{"formula": "zinc tungsten oxide Zn2WO4", "sg": "#15", "xc": "DFT-r2SCAN", "m_e* [m_0]": 0.75}